First-principles data

compound	case	functional	remark	result
gaseous Ru(NH2)3	name: triamidoruthenium	PBE0-D3(BJ)//ωB97X-D3(BJ)	not checked against measurements; a ground state's spin is unsure	adiabatic ionization energy 7.56 eV
Mo(110) whose terrace holds 8.0 F atoms per nm²	etch step *MoOF + *F → MoOF2(g) (the Mo is an adatom, and takes F from the terrace), surface unit cell of 1.12 nm²	RPBE//r2SCAN+rVV10	not checked against measurements	reaction energy (to the adsorbed product in its lowest form found) 0.13 eV
TiN(001)/m-HfO$_{2}$(010)/TiN(001) (+3.7 O/nm²)	added O atom (bonded to 5 Ti at 2.10 to 2.24 Å; in the electrode's outer plane) at O on N's site (in the electrode's outer plane) in a stack	r2SCAN ΔSCF	atoms' shifts narrowly missed their lab check; one small model of the interface; the shift's zero is unsure by a few tenths of an eV	core-level O 1s binding-energy shift (relative to the mean line 3 to 5.5 Å from the metal in the monoclinic HfO2(010) without the defect) -0.24 eV
tetragonal (P42/nmc) Hf0.5Zr0.5O2 with In on 3.12% of the cation sites and Ta on 3.12% of the cation sites	stress-free, one quasi-random Hf15Zr15InTaO64 cell	LDA	not checked against measurements	shortest edge of the pseudocubic cell 5.017 Å; middle edge of the pseudocubic cell 5.018 Å; longest edge of the pseudocubic cell 5.119 Å